Ba3 La1 O9 Ta2 (P-3m1, trigonal) was studied in r²SCAN, where its mean Bader atomic volume of barium equals 23.5 Å3, its mean Bader atomic volume of lanthanum equals 17.6 Å3, its mean Bader atomic volume of tantalum equals 9.5 Å3 and its mean Bader atomic volume of oxygen equals 14.0 Å3.

H2 K1 Se2 Tl1 (I4/m, tetragonal) was studied in r²SCAN, where its mean Bader atomic volume of potassium equals 21.9 Å3, its mean Bader atomic volume of thallium equals 32.8 Å3, its mean Bader atomic volume of hydrogen equals 7.3 Å3 and its mean Bader atomic volume of selenium equals 35.3 Å3.

C15H8BrNS2 (P-1, No. 2) was studied in r2SCAN+rVV10, where its mean Bader atomic volume of carbon equals 10.4 Å3, its mean Bader atomic volume of hydrogen equals 7.0 Å3, its mean Bader atomic volume of nitrogen equals 17.2 Å3, its mean Bader atomic volume of sulfur equals 24.4 Å3 and its mean Bader atomic volume of bromine equals 35.7 Å3.

Within r²SCAN, Ga4 La3 Rh4 (C2/m, monoclinic) is found to have a mean Bader atomic volume of lanthanum of 22.2 Å3, a mean Bader atomic volume of rhodium of 22.9 Å3 and a mean Bader atomic volume of gallium of 17.9 Å3.

ZnSnF4 (P1) was studied in r²SCAN, where its mean Bader atomic volume of zinc equals 8.8 Å3, its mean Bader atomic volume of tin equals 22.5 Å3 and its mean Bader atomic volume of fluorine equals 14.0 Å3.

Ir1 La2 Ni3 Sn4 (P-4m2, tetragonal) was studied in r²SCAN, where its mean Bader atomic volume of lanthanum equals 22.2 Å3, its mean Bader atomic volume of nickel equals 16.7 Å3, its mean Bader atomic volume of iridium equals 24.5 Å3 and its mean Bader atomic volume of tin equals 22.0 Å3.

Ga1 Mg3 Sr4 (P4/mmm, tetragonal) was studied in r²SCAN, where its mean Bader atomic volume of strontium equals 24.4 Å3, its mean Bader atomic volume of magnesium equals 45.7 Å3 and its mean Bader atomic volume of gallium equals 43.0 Å3.

Within r²SCAN, Mg2 Tl1 (P-62m, hexagonal) is found to have a mean Bader atomic volume of magnesium of 8.9 Å3 and a mean Bader atomic volume of thallium of 51.3 Å3.

Within r²SCAN, Bi1 Ca2 Ir1 O6 (P2<sub>1</sub>/c, monoclinic) is found to have a mean Bader atomic volume of calcium of 11.8 Å3, a mean Bader atomic volume of bismuth of 16.9 Å3, a mean Bader atomic volume of iridium of 11.6 Å3 and a mean Bader atomic volume of oxygen of 13.3 Å3.

Within r2SCAN+rVV10, C<sub>12</sub>H<sub>18</sub>ClIrO (P-1, triclinic) is found to have a mean Bader atomic volume of iridium of 17.0 Å3, a mean Bader atomic volume of hydrogen of 6.8 Å3, a mean Bader atomic volume of carbon of 9.7 Å3, a mean Bader atomic volume of oxygen of 20.6 Å3 and a mean Bader atomic volume of chlorine of 30.9 Å3.

As3 Sc1 Y2 (P-3m1, trigonal) was studied in r²SCAN, where its mean Bader atomic volume of yttrium equals 15.4 Å3, its mean Bader atomic volume of scandium equals 11.4 Å3 and its mean Bader atomic volume of arsenic equals 32.5 Å3.

scheelite-type EuVO<sub>4</sub> was studied in r²SCAN, where its mean Bader atomic volume of europium equals 14.4 Å3, its mean Bader atomic volume of vanadium equals 7.0 Å3 and its mean Bader atomic volume of oxygen equals 13.1 Å3.

WRh2Pd4 (C2/m) was studied in r²SCAN, where its mean Bader atomic volume of tungsten equals 13.3 Å3, its mean Bader atomic volume of rhodium equals 14.7 Å3 and its mean Bader atomic volume of palladium equals 14.8 Å3.

C4H2O4Pb (P21/c) was studied in r2SCAN+rVV10, where its mean Bader atomic volume of lead equals 21.6 Å3, its mean Bader atomic volume of hydrogen equals 5.9 Å3, its mean Bader atomic volume of carbon equals 8.4 Å3 and its mean Bader atomic volume of oxygen equals 15.1 Å3.

Within r²SCAN, F6 Rb2 Th1 (P-62m, hexagonal) is found to have a mean Bader atomic volume of rubidium of 24.5 Å3, a mean Bader atomic volume of thorium of 16.7 Å3 and a mean Bader atomic volume of fluorine of 15.1 Å3.

Ca2 La1 N1 Sb1 (P4/mmm, tetragonal) was studied in r²SCAN, where its mean Bader atomic volume of calcium equals 14.6 Å3, its mean Bader atomic volume of lanthanum equals 23.9 Å3, its mean Bader atomic volume of antimony equals 49.3 Å3 and its mean Bader atomic volume of nitrogen equals 18.1 Å3.